First-principles data

- the reaction SiH3N(CH3)2* → N(CH3)2* + SiH3* on Si-terminated TaSi2(10-12): optB88-vdW//rev-vdW-DF2 (remark: not checked against measurements) ΔrE for separately adsorbed species -0.37 eV
- silicon (100) surface in the 2×1 reconstruction with one fluorine atom at each end of every dimer, etch step (*Si)2(*SiF)SiF + HF(g) → (*Si)2SiF2 + *SiHF (HF breaking the Si-Si dimer bond; doped with P; P in place of a subsurface Si, two bonds from the site), A_cell = 1.18 nm²: RPBE//r2SCAN+rVV10 (remark: not checked against measurements; a state is metallic, and so sensitive to the k-mesh; for very heavy doping, and the dopant's effect is uncertain by about 0.1 eV) reaction energy from separated reactants to product -0.79 eV
- the reaction CCHCHCHO* + O* → CCHCHCO* + OH* on Ru(10-11): rev-vdW-DF2 (remark: not checked against measurements) ΔrE for separately adsorbed species 0.16 eV
- the reaction cyclo[C(CCH3)CCHCHCH]* → cyclo[C(CCH2)CCHCHCH]* + H* on Ni/Si-terminated NiSi(111): optB88-vdW//rev-vdW-DF2 (remark: not checked against measurements) ΔrE for separately adsorbed species -0.11 eV
- clean Mo(110), reaction OctPO3H2 → C8H18O3P* + H* (by C-H scission; OctPO3H2 = octylphosphonic acid), in-plane cell area 1.54 nm²: rev-vdW-DF2//r2SCAN+rVV10 (remark: not checked against measurements) ΔE_rxn (separated reactants → adsorbed products) -2.60 eV
- stepped (0001̄) surface of 4H-SiC (bilayer step height), all other surface sites capped by H, reaction Si2H6(g) → SiH3* + SiH3* (dissociative adsorption; SiH3 goes to the C atom and SiH3 to the Si atom) at an atom of a step's edge and a top atom bonded to it (bare Si and bare C), in-plane supercell area 2.62 nm²: RPBE//r2SCAN+rVV10 (remark: not checked against measurements; other bonds change too; the product isn't quite the equation's) reaction energy relative to the separated reactants -0.41 eV
- amorphous SiO₂ with 4.1 OH per 100 Å² of surface, reaction O-H* + Mo(PhEt)2 → O-Mo(PhEt)(PhEt·H)* (Mo(PhEt)2 = bis(ethylbenzene)molybdenum) at a full inhibitor layer of butylphosphonic acid (bound by BuPO3H2 + OH* → PC4H10O3* + H2O; 3.4 per nm²), less one molecule per cell,, in-plane cell area 1.45 nm²: optB88-vdW//r2SCAN+rVV10 (remark: not checked against measurements; a spectator ligand has slipped on or left its metal; one patch of a glass that a learned potential made; the slab has a lower form) ΔE_rxn (separated reactants → adsorbed products) -0.35 eV
- the reaction C2H4* → 2 CH2* on Mo/Si-terminated tetragonal MoSi2(110): rev-vdW-DF2 (remark: not checked against measurements) ΔrE for separately adsorbed species 0.04 eV
- COOH* → CO₂* + H* on the Sc/Si-terminated ScSi(010) surface (lattice constants c < a < b): RPBE//rev-vdW-DF2 (remark: not checked against measurements; the program warned about an electronic state) ΔrE for separately adsorbed species -0.91 eV
- elementary step cyclo[C(CHCH)CHCHCHCH]* + O* -> cyclo[C(CHC)CHCHCHCH]* + OH* on the Co(0001) surface: rev-vdW-DF2 (remark: not checked against measurements) ΔrE for separately adsorbed species 0.26 eV
- native oxide of Co metal (wurtzite CoO(0001) model, 5.7 bridging OH groups per nm²), reaction O-H* + Hf(NMe2)4 → O-Hf(NMe2)3* + HNMe2 (Hf(NMe2)4 = tetrakis(dimethylamido)hafnium) at a full inhibitor layer of aniline (bound by aniline + OH* → C6H6N* + H2O; 3.6 per nm²), in-plane cell area 1.40 nm²: r2SCAN+rVV10 (remark: not checked against measurements; a product has no bond to the surface, and might desorb; a surface atom is drawn up, over an unknown barrier) ΔE_rxn (separated reactants → adsorbed products) -0.58 eV, ΔEr for non-interacting reactants going to non-interacting products -0.09 eV
- a-Si:H (10% H, H₁₂Si₁₀₈ cell), reaction Si-Si + H2O → Si-OH + H-Si of one molecule with one Si-Si bond, at one 2.43 Å bond picked for a low transition state and for a low product, with the attacked Si bonded to 4 Si, and the leaving Si to 4 Si at angles of 62°, 91° and 119° to the bond: rev-vdW-DF2 on r2SCAN+rVV10 geometries (remark: the same calculation in r2SCAN+rVV10 missed its lab check on reaction energies; a learned potential made the glass; some cells of the glass have a lower form) E(product) − E(empty glass) − E(free molecule) -1.67 eV
- cleavage of fluorine from surface-bound Al(C₂H₅)F₂, with Al(C₂H₅)F and F both staying adsorbed, on Al₃Ti(110) terminated by aluminum: optB88-vdW//rev-vdW-DF2 (remark: this method puts whole depositions too far uphill) ΔrE for separately adsorbed species 0.49 eV
- amorphous HfO2 with 6.7 OH per nm², reaction [C2H5S]* + HfCp(NMe2)3 → NMe2* + [C2H5S]Hf(C5H5)(NMe2)2 (HfCp(NMe2)3 = (cyclopentadienyl)tris(dimethylamido)hafnium) at a full inhibitor layer of ethanethiol (bound by EtSH + OH* → C2H5S* + H2O; 3.3 per nm²), less one molecule per cell,, 1.19 nm² cell: HSE06-D3(BJ)//r2SCAN+rVV10 (remark: not checked against measurements; one patch of a glass that a learned potential made; the separated products may be too high) ΔEr for non-interacting reactants going to non-interacting products 0.27 eV
- dissociation of adsorbed Al(CH₃CH(CH₂)CH₃)2Br into adsorbed Al(CH₃CH(CH₂)CH₃)2 and Br on Al-terminated Al₃Ta(110): RPBE//rev-vdW-DF2 (remark: this method puts whole depositions too far uphill) ΔrE for separately adsorbed species 0.14 eV
- the reaction Ir(C2H4)2(Cp)* → Ir(C2H4)2* + (Cp)* on Ir(211): r2SCAN+rVV10//rev-vdW-DF2 (remark: this method puts whole depositions too far uphill) ΔrE for separately adsorbed species -2.20 eV
- reaction Me-amd* → CH3NC(CH3)NCH2* + H* on Al/Sc-terminated Al3Sc(111), Me-amd: N,N'-dimethylacetamidinate: RPBE//rev-vdW-DF2 (remark: not checked against measurements) ΔrE for separately adsorbed species -0.25 eV
- scission of Si₂H₆* into SiH₃SiH₂* and H* on Si-terminated MnP-type RhSi(011) (cell axes ordered b < a < c): RPBE//rev-vdW-DF2 (remark: not checked against measurements; an adsorbate has partly split) ΔrE for separately adsorbed species -1.09 eV
- elementary step Ti(NH)Cl₂* → TiNCl₂* + H* at the N/Ti-terminated (100) surface of TiN: rev-vdW-DF2 (remark: this method puts whole depositions too far uphill) ΔrE for separately adsorbed species 0.73 eV
- clean (001) surface of silicon with 2×1 periodicity, reaction AsH3(g) → AsH2* + H* (dissociative adsorption) at the two atoms of one dimer (bare Ge and bare Ge), in-plane supercell area 2.36 nm²: r2SCAN+rVV10 (remark: not checked against measurements) reaction energy relative to the separated reactants -1.85 eV
- the reaction cyclo[CH2CH2CH2CHCH]* → cyclo[CH2CH2CHCHCH]* + H* on Si-terminated NbSi2(10-12): r2SCAN+rVV10//rev-vdW-DF2 (remark: not checked against measurements) ΔrE for separately adsorbed species -0.14 eV
- clean W(110), reaction MoCl4* → MoCl3* + Cl* (further dissociation; following MoCl5 → MoCl4* + Cl*; the grafted Mo is bonded to four W of the surface), in-plane supercell area 1.13 nm²: RPBE//r2SCAN+rVV10 (remark: not checked against measurements) reaction energy to the product, at the best site found -0.12 eV
- NH_ads → H_ads + N_ads on Mo₅Si₃(110), Si-terminated: optB88-vdW//rev-vdW-DF2 (remark: not checked against measurements) ΔrE for separately adsorbed species 0.22 eV
- amorphous TiO₂ with 4.1 OH per 100 Å² of surface, reaction O-[C6H11]* + Ru(EtCp)2 → O-Ru(EtCp)* + [C6H11]EtCp (Ru(EtCp)2 = bis(ethylcyclopentadienyl)ruthenium) at a full inhibitor layer of 3-hexyne (bound by hexyne + H* → C6H11*; 2.7 per nm²), in-plane cell area 1.46 nm²: r2SCAN+rVV10 (remark: not checked against measurements; one patch of a glass that a learned potential made) ΔE_rxn (separated reactants → adsorbed products) 0.86 eV
- amorphous Ta2O5 with 4.7 OH per nm², reaction [C2H5O]* + MoO2Cl2 → Cl* + [C2H5O]MoO2Cl at a full inhibitor layer of ethanol (bound by EtOH + OH* → C2H5O* + H2O; 4.7 per nm²), 1.27 nm² cell: rev-vdW-DF2//r2SCAN+rVV10 (remark: not checked against measurements; one patch of a glass that a learned potential made; the slab has a lower form) ΔEr for non-interacting reactants going to non-interacting products 0.10 eV
- MeC(NMe)2* + H₂O₂* → MeC(NMe)(NHMe)* + OOH* on Rh(111), HMe-amd: N,N'-dimethylacetamidine, Me-amd: N,N'-dimethylacetamidinate: optB88-vdW//rev-vdW-DF2 (remark: not checked against measurements; a bond is so stretched that an adsorbate may be little more than its pieces) ΔrE for separately adsorbed species -0.17 eV
- reaction (Cp)* → CHCHCHCHCH* on Ni-terminated δ-Ni2Si(100) (axes b < a < c): r2SCAN+rVV10//rev-vdW-DF2 (remark: not checked against measurements) ΔrE for separately adsorbed species 0.86 eV
- clean Pt(111), reaction Ru(dmbd)(CO)3 → C9H9O3Ru* + H* (by C-H scission; Ru(dmbd)(CO)3 = tricarbonyl(2,3-dimethylbutadiene)ruthenium), in-plane cell area 1.07 nm²: r2SCAN+rVV10 (remark: not checked against measurements; its electronic state is in doubt) ΔE_rxn (separated reactants → adsorbed products) -3.24 eV
- amorphous SiN:H containing 20 at.% hydrogen (modeled as Si₄₄N₆₂H₂₆), reaction Si-N + HF → Si-F + H-N of one molecule with one Si-N bond, representative scissile bond of 1.8 Å, attacked Si center 4-fold coordinated by N, departing N 3-fold by Si, angled 113° and 140° from that bond: rev-vdW-DF2 on r2SCAN+rVV10 geometries (remark: the same calculation in r2SCAN+rVV10 missed its lab check on reaction energies; the glass is a bond-switching model; the attacked bond doesn't fully break) E(product) − E(empty glass) − E(free molecule) 0.61 eV
- reaction of adsorbed IrF₆ with adsorbed Al to form adsorbed IrF₅ and adsorbed AlF on Al/Ir-terminated IrAl(110): optB88-vdW//rev-vdW-DF2 (remark: this method puts whole depositions too far uphill; the surface itself rearranges) ΔrE for separately adsorbed species -3.60 eV
- otherwise clean (001) surface of GaAs in the β2(2×4) structure, reaction C2H5* → H* + C2H4(g) (β-hydride elimination; the group's β H atom goes to a surface As atom that is bonded to its site) at a threefold atom at the trench's edge and the dimer atom that it bears (Ga-C2H5 and bare As), in-plane supercell area 2.55 nm²: HSE06-D3(BJ)//r2SCAN+rVV10 (remark: not checked against measurements) E_rxn to fully separated products 1.72 eV, reaction energy to the adsorbed products, before desorption 1.10 eV, desorption energy of the gas-phase product 0.62 eV
- cleavage of bromine from surface-bound SiBrI₂, with SiI₂ and Br both staying adsorbed, on Mo₃Si(110) terminated by silicon: optB88-vdW//rev-vdW-DF2 (remark: not checked against measurements) ΔrE for separately adsorbed species 0.07 eV